First-principles data

| Crystal | Space group | Case | experiment | Method | Remark | Result |
|---|---|---|---|---|---|---|
| Mg2Ir2LiZn3 | #21 | - | - | DFT-LDA | - | DOS within ~0.4 eV of EF 0.356 states/eV per atom |
| Ti5S4 | #87 | substitutional Se on the S site, 1 in 12 | - | SOGGA | - | DOS within ~0.4 eV of EF 0.756 states/eV per atom |
| Ag3BiSe4 | Pmn21 | - | - | r2SCAN meta-GGA | - | DOS within ~0.4 eV of EF 0.511 states/eV per atom |
| V2W | #227 | - | - | r2SCAN meta-GGA | - | DOS within ~0.4 eV of EF 0.607 states/eV per atom |
| MgZr4N5 | #87 | neutral Zr vacancy defect, 30-atom cell | - | r2SCAN meta-GGA | - | DOS within ~0.4 eV of EF 0.179 states/eV per atom |
| Zr6AuBi2 | P31m | - | - | OFR2 | - | DOS within ~0.4 eV of EF 0.731 states/eV per atom |
| rutile VO2 | P42/mnm | - | - | DFT-LDA | - | DOS within ~0.4 eV of EF 0.597 states/eV per atom; spin polarization near the Fermi level 62.24 %; highest spin moment of any atom 0.965 μB |
| pentaniobium trisilicide | #69 | substitutional Cu on the Si site (site 1 of 3), 1 in 12 | - | r2SCAN meta-GGA | - | DOS within ~0.4 eV of EF 0.359 states/eV per atom |
| MgRh2In | #225 | substitutional Ag on the Mg site, 12.5% Ag | - | DFT-LDA | - | DOS within ~0.4 eV of EF 0.440 states/eV per atom |
| MnAlB | #12 | neutral Al vacancy defect, 36-atom cell | - | DFT (PBEsol) | - | DOS within ~0.4 eV of EF 0.571 states/eV per atom |
| WRh2Co | Ama2 | - | - | rMS-RPBEl | - | DOS within ~0.4 eV of EF 0.576 states/eV per atom; spin polarization near the Fermi level -3.32 %; highest spin moment of any atom 1.136 μB |
| Sr2Pd3ZnSi4 | #115 | - | - | rev-vdW-DF2 | - | DOS within ~0.4 eV of EF 0.415 states/eV per atom |
| V3Mo5N8 | P2/m | neutral V vacancy (site 1 of 2), 32-atom cell | - | r2SCAN+rVV10 | - | DOS within ~0.4 eV of EF 0.302 states/eV per atom; net spin magnetisation per cell 0.086 μB; highest spin moment of any atom 1.343 μB |
| CoAlGe | #129 | substitutional Sn on the Ge site, 1 in 8 | - | r2SCAN meta-GGA | - | DOS within ~0.4 eV of EF 0.359 states/eV per atom; spin polarization near the Fermi level 15.68 %; net spin magnetisation per cell 4.696 μB; highest spin moment of any atom 0.700 μB |
| Pd8GaGe2 | #71 | substitutional Cd on the Pd site (next to 2 Ga, 2 Ge and 7 Pd), 4.17% Cd | - | DFT (PBEsol) | - | DOS within ~0.4 eV of EF 0.319 states/eV per atom |
| Zr5TaSi4 | #83 | - | - | r2SCAN meta-GGA | - | DOS within ~0.4 eV of EF 0.587 states/eV per atom |
| Y8Ge5Te | #82 | substitutional Pb on the Ge site (site 1 of 2), 1 in 10 | - | r2SCAN+rVV10+SOC | - | DOS within ~0.4 eV of EF 0.672 states/eV per atom |
| Zr4TaNb3N8 | Amm2 | neutral O interstitial, 32-atom cell | - | DFT (PBEsol) | - | DOS within ~0.4 eV of EF 0.341 states/eV per atom |
| Ta6Nb2CN3 | #10 | substitutional W on the Nb site, 1 in 4 | - | rev-vdW-DF2 | - | DOS within ~0.4 eV of EF 0.410 states/eV per atom |
| Ti2NbAl3 | #65 | substitutional In on the Al site (next to 4 Al, 2 Nb and 6 Ti), 1 in 18 | - | DFT-LDA | - | DOS within ~0.4 eV of EF 0.708 states/eV per atom |
| Ti2TaAl9 | Fmmm | neutral H interstitial, 36-atom cell | - | OFR2 | - | DOS within ~0.4 eV of EF 0.314 states/eV per atom |
| iron(II,III) oxide | #141 | - | Fe3O4 (Fd-3m): ordered moment 4 μB (powder, for Fe, 298 K, A (tetrahedral) site, room temperature uncertain) | DFT-LDA | doubtful: the cells may be in different spin or electronic states, so their differences needn't come from the stated change | DOS within ~0.4 eV of EF 1.386 states/eV per atom; spin polarization near the Fermi level -17.08 %; highest spin moment of any atom 3.281 μB |
| MoCoRhCu | #119 | - | - | HSE03 | - | DOS within ~0.4 eV of EF 0.462 states/eV per atom; GH 101.9 GPa; isotropic Young's modulus in the Voigt–Reuss–Hill (VRH) scheme 270.1 GPa; energy of mixing ΔE_mix (reference states: MoRh2Cu and MoCo2Cu, both in space group I4/mmm) 13.33 meV atom⁻¹; νH 0.325; longitudinal sound velocity vl (polycrystalline) 6.091 km s⁻¹ |
| Hf2ZrIrN | #63 | substitutional Ru on the Ir site, 1 in 6 | - | HSE06 hybrid DFT | - | DOS within ~0.4 eV of EF 0.326 states/eV per atom |
| Y6Si2SbTe3 | #2 | neutral Y vacancy defect (next to 3 Si and 3 Te), 36-atom cell | - | DFT (PBEsol) | - | DOS within ~0.4 eV of EF 0.311 states/eV per atom |
| ScNiP | #62 | - | - | DFT-LDA | - | DOS within ~0.4 eV of EF 0.289 states/eV per atom |
| Ga6NAs4Sb | Cm | neutral Ga vacancy (site 3 of 6), 36-atom cell | - | DFT-LDA | - | DOS within ~0.4 eV of EF 0.137 states/eV per atom |
| NbMoSe4 | - | neutral Nb vacancy defect in a sheet, 36-atom cell | - | rMS-RPBEl | - | DOS within ~0.4 eV of EF 0.426 states/eV per atom |
| Rh6In3B2Sn2 | #189 | neutral antisite In on the Sn sublattice, 26-atom cell | - | MS-B86bl | - | DOS within ~0.4 eV of EF 0.384 states/eV per atom |
| WIr2In | #123 | substitutional Al on the In site, 1 in 8 | - | r2SCAN+SOC | - | DOS within ~0.4 eV of EF 0.466 states/eV per atom |
| Ca2CuGa3Al4 | #21 | substitutional Hg on the Ga site (5-fold site), 1 in 9 | - | HSE06 hybrid DFT | - | DOS within ~0.4 eV of EF 0.217 states/eV per atom |
| Ca2ZrPd9 | #123 | neutral Pd vacancy defect (site 2 of 4), 24-atom cell | - | HSE12s | - | DOS within ~0.4 eV of EF 0.258 states/eV per atom |